- β-MgCl2, gold replacing magnesium, on 1 of 9 sublattice sites: PBE+D3(BJ) cell spin magnetic moment 1 Bohr magnetons, largest on-site spin moment 0.436 Bohr magnetons
- Cu, (311) surface, 17.0 Å thin film: EAM (force field) surface energy 1.47 J m⁻² [measured: Cu (Fm-3m): mean surface energy = 1.7 J/m² (approximate, solid-vapour)]